Calculations on a suspended (001)-oriented film, 1.11 nm in thickness, of orthorhombic NiSi (space group #62) (16 atomic planes, both surfaces ending in Si 0.59 Å above the adjacent Ni plane as cut, ordered H overlayer adsorbed on the upper surface at a coverage of 5.9 atoms nm⁻²) with PBEsol on rescaled r2SCAN geometries (remark: not checked against measurements) yield an adsorption energy per H atom (against ½ H2, negative if bound, without zero-point energy) of -0.48 eV.